Calculated properties

Calculations on rock salt-structured KBr (110) with a Sn (100) overlayer with r²SCAN+rVV10 (remark: this method failed a lab check: a work of adhesion's change between two substrates) yield a reversible work per unit area to separate the interface into two free surfaces of 0.28 J/m^2, an effective work of adhesion min(W_sep, 2γ_metal) of 0.28 J/m^2 and an equilibrium wetting angle θeq of 122 degrees.

With r²SCAN+rVV10, we obtain for the cubic ZnTe (100)/tetragonal NaMgAs (001) interface a work per unit area to separate the interface into two free surfaces of 0.67 J/m^2, a shortest distance across the interface of 2.46 Å and an interface dipole Δ of 2.07 eV.

With r²SCAN+rVV10, we obtain for I4/mmm Rb2HgO2(001) on Pa-3 RuS2(100) a work per unit area to separate the interface into two free surfaces of 0.30 J/m^2, a shortest distance across the interface of 3.40 Å and an interface dipole Δ of -1.59 eV.

Calculations on the tetragonal CoSn2 (101)/triclinic In4Sn3O12 (01-1) interface with r²SCAN+rVV10 (remark: this method failed a lab check: work of separation) yield a work per unit area to separate the interface into two free surfaces of 1.11 J/m^2.

With r²SCAN+rVV10, we obtain for the rhombohedral PdCoO2 (0001)/rhombohedral Bi2GeTe4 (0001) interface (remark: this method failed a lab check: work of separation) a work per unit area to separate the interface into two free surfaces of 2.28 J/m^2.

With r²SCAN+rVV10, we obtain for the tetragonal Sm2O2Te (101)/tetragonal ZrSiO4 (100) interface a work per unit area to separate the interface into two free surfaces of 0.95 J/m^2, a shortest distance across the interface of 1.91 Å and an interface dipole Δ of -2.54 eV.

With r²SCAN+rVV10, we obtain for Fm-3m CrN(100) on R-3m KHoS2(10-14) a work per unit area to separate the interface into two free surfaces of 0.69 J/m^2, a shortest distance across the interface of 2.54 Å and an interface dipole Δ of 0.57 eV.

Calculations on Cu(111) on KCl(001) (rock salt structure) with r²SCAN+rVV10 (remark: this method failed a lab check: a work of adhesion's change between two substrates) yield a reversible work per unit area to separate the interface into two free surfaces of 0.39 J/m^2, an effective work of adhesion min(W_sep, 2γ_metal) of 0.39 J/m^2 and an equilibrium wetting angle θeq of 142 degrees.